First-principles data

According to r2SCAN, the (10-13) Ni2In-type GaPtMn surface has a vacuum work function of 4.31 eV.
According to DD-r2SCANH with spin-orbit coupling, 3R-copper indium oxide has a calculated bandgap of 2.23 eV.
According to r2SCAN+rVV10, the (01-12) rhombohedral ZnCdS2 surface in R32, #155 has an E_surf of 0.36 J/m^2.
At the r2SCAN level, hexagonal Th3Cu2S7 in P63, #173 shows a V/N of 21.0 Å³/atom.